Computed values

We ran r²SCAN+D3(BJ) on orthorhombic Cl2GeSb2Si (space group Pmm2) and found that its average volume per atom is 29.5 Å3/atom.